DFT results

Within DFT-r2SCAN, Co2 Pd1 Zr2 (P4/mbm, No. 127) is found to have a magnetic moment of 0.0 μB per atom.

Within DFT-r2SCAN, Co1 Fe6 (C2/m, No. 12) is found to have a states at the Fermi level per eV per atom of its element (Fe 3d) of 0.53 and a states at the Fermi level per eV per atom of its element (Co 3d) of 0.17.